Calculated properties

β-Si3N4 (space group P63/m), C on Si's site next to P on Si's site, charge 0, spin 1/2, about C1 symmetry, nucleus: N with 1 C at 1.44 Å and 2 Si at 1.75 to 1.76 Å, 1.44 Å from the atom with the most spin by HSE06 hybrid DFT -> isotropic ¹⁴N hyperfine coupling a -2.97 MHz, axial ¹⁴N hyperfine coupling b (A∥ = a + 2b) 3.28 MHz, quadrupole coupling eQVzz/h of ¹⁴N -3.38 MHz, field-gradient asymmetry η 0.88, net spin on the atom (in its Voronoi cell) 0.062 electrons, net s spin on the atom (in its PAW sphere) -0.001 electrons
GaN, point defect N(Ga), charge +3, spin 1/2, about Cs symmetry, nucleus: N with 3 Ga at 1.92 to 1.95 Å, with the most spin by r2SCAN on HSE06 geometries (remark: in a test radical the isotropic part was over 25% off the all-electron value) -> isotropic ¹⁴N hyperfine coupling a 57.5 MHz, axial ¹⁴N hyperfine coupling b (A∥ = a + 2b) 38.2 MHz
Si2N2O (space group Cmc21), N on O's site, charge +1, spin 1, about Cs symmetry, nucleus: N with 3 Si at 1.70 to 1.74 Å, 2.71 Å from the atom with the most spin, mean of 2 alike by HSE06 hybrid DFT (remark: HSE06, which gave the structure, may spread the hole too far) -> isotropic ¹⁴N hyperfine coupling a 3.42 MHz, axial ¹⁴N hyperfine coupling b (A∥ = a + 2b) 2.15 MHz, quadrupole coupling eQVzz/h of ¹⁴N -1.81 MHz, field-gradient asymmetry η 0.07, net spin on the atom (in its Voronoi cell) 0.075 electrons, net s spin on the atom (in its PAW sphere) 0.003 electrons
wurtzite AlN (space group P63mc), vacancy of Al, charge -2, spin 1/2, about Cs symmetry, nucleus: N with 4 Al at 1.89 to 1.90 Å, 2.89 Å from the atom with the most spin, mean of 2 alike by HSE06 hybrid DFT -> isotropic ¹⁴N hyperfine coupling a 3.77 MHz, axial ¹⁴N hyperfine coupling b (A∥ = a + 2b) 2.04 MHz, quadrupole coupling eQVzz/h of ¹⁴N -0.04 MHz, net spin on the atom (in its Voronoi cell) 0.034 electrons, net s spin on the atom (in its PAW sphere) 0.002 electrons, net p spin on the atom (in its PAW sphere) 0.025 electrons